Simulation summary

Task: estimate the r2SCAN result for CdS2Zn [#156] (biaxially strained by -1.5% in the (0001) plane).
Answer: static dielectric constant κ 9

Q: What does PET-OMat-S (machine-learned potential) give for Al2AsSb [#156]?
A: The C44 is 27.25 GPa, the Hill-averaged Poisson ratio is 0.263, the Vickers hardness H_V from an empirical formula is 4.818 GPa, the polycrystalline longitudinal sound velocity is 5.058 km/s, the polycrystalline shear wave velocity is 2.867 km/s and the Θ_D (elastic) is 317.1 K.

Q: What does optB88-vdW give for Fe3Mn2 [#69]?
A: The density of electronic states g(E) within roughly 0.2 eV on either side of the Fermi level is 1.285 states/eV per atom, the spin polarisation in the vicinity of the Fermi level is 46.42 % and the largest single-site spin moment (m_max) is 2.053 Bohr magnetons.

Measurements on Tl3AsSe3 (R3m) find a band gap of 1.3 eV.
Task: estimate the GW (G₀W₀@PBE) result for thallium arsenic selenide [#160].
Answer: calculated E_g 1.2 eV